interstitial O near the interface of Al2O3 on Ga-terminated GaAs(001), 1.0 Å into the amorphous Al2O3 from interface 2, the lower cation-terminated (001) face of GaAs against Al2O3, bonded to 1 Al + 2 Ga at charge +2, bonded to 1 Al + 2 Ga at charge -2; HISS (remark: one site in one model; includes a wider rearrangement of the stack; the defect moves or rebonds away from this site; not converged with the cell's size; its depth differs with its charge; the same calculation in HSE06 missed its lab check); transition level above valence band of GaAs (+2/0): 0.21 eV